| crystal | system | functional | remark | log₁₀ of the forward rate constant k_f (s⁻¹) at 200 °C | log₁₀ of the forward rate constant k_f (s⁻¹) at 300 °C | log₁₀ of the forward rate constant k_f (s⁻¹) at 400 °C | log10 of the site-normalized backward rate constant in s⁻¹ at unit coverages, 300 °C |
|---|---|---|---|---|---|---|---|
| the reaction Ru(cyclo[C(CH(CH3)2)CHCHC(CH2)CHCH])(tmm)* → Ru(tmm)* + cyclo[C(CH(CH3)2)CHCHC(CH2)CHCH]* on Ru(0001) | tmm: trimethylenemethane | harmonic transition-state theory on r²SCAN+rVV10//rev-vdW-DF2 | the same calculation in rev-vdW-DF2 missed its lab check on barriers; close to its periodic image, so may depend on the cell's size; the barrier may be too low, as DFT didn't follow the whole path | 3.8 | 5.3 | 6.3 | 3.1 |